Crystal & Space group & System & Functional & Remark & Ionization potential (IP) [eV] \\
\hline
In$_{3}$P$_{2}$As (11$\bar{2}$0) & P3m1 & 8.4 Å film & HSE06@PBE & - & 5.50 \\
GaInO$_{3}$ (0001) & R$\bar{3}$ & 4.7 Å film & vdW-DF-C09 & - & 5.38 \\
GeSb$_{2}$S$_{2}$Te$_{2}$ & R3m & 2D form, 1 layer & DFT-LDA & doubtful & 5.20 \\
TiSiC$_{2}$ (10$\bar{1}$0) & P6$_{3}$mc & 8.3 Å film & DFT (PBE) & - & 3.26 \\